Q: What does DFT (r2SCAN) give for orthorhombic RhCu5Al6 (Cmmm)?
A: The elastic constant (C44) is 117 GPa, the elastic constant (C55) is 116 GPa and the elastic constant (C66) is 26.5 GPa.

Task: estimate the DFT (r2SCAN) result for ScAlO3 (R-3).
Answer: elastic constant (C15) 35.0 GPa

Q: What does DFT (r2SCAN) give for BaInAl (C2/m)?
A: The elastic constant (C44) is 33.1 GPa, the elastic constant (C55) is 18.2 GPa, the elastic constant (C66) is 36.1 GPa, the elastic constant (C15) is 6.4 GPa, the elastic constant (C25) is -1.0 GPa and the elastic constant (C35) is 7.5 GPa.

Task: estimate the r2SCAN+rVV10 result for monoclinic cupric fluoborate (C2/m).
Answer: elastic constant (C46) -3.0 GPa

Q: What does DFT (r2SCAN) give for tetragonal copper iron tin sulphide (P-42m)?
A: The elastic constant (C11) is 103 GPa, the elastic constant (C12) is 68.1 GPa, the elastic constant (C13) is 62.9 GPa, the elastic constant (C33) is 98.3 GPa, the elastic constant (C44) is 40.1 GPa and the elastic constant (C66) is 46.0 GPa.

Q: What does DFT (r2SCAN) give for monoclinic VMo4 (C2/m)?
A: The elastic constant (C46) is -33.5 GPa.

Task: estimate the DFT (r2SCAN) result for tetragonal Mo2CrPtN (P4/mmm).
Answer: elastic constant (C11) 556 GPa, elastic constant (C12) 133 GPa, elastic constant (C13) 140 GPa, elastic constant (C33) 338 GPa, elastic constant (C44) 116 GPa and elastic constant (C66) 91.1 GPa

Q: What does r2SCAN+rVV10 give for tetragonal La5PtTe4 (I4/mmm)?
A: The elastic constant (C11) is 87.7 GPa, the elastic constant (C12) is 61.5 GPa, the elastic constant (C13) is 25.9 GPa, the elastic constant (C33) is 138 GPa, the elastic constant (C44) is 18.6 GPa and the elastic constant (C66) is 65.7 GPa.